Formula	Case	Method	Remark	Surface energy [J m⁻²]
the (100) surface of α-PbO2-type (Pbcn) TiO2	with water at a chemical potential of -1.5 eV from a free molecule's energy at 0 K, lowest termination found	r2SCAN+rVV10	this method missed its lab check	1.64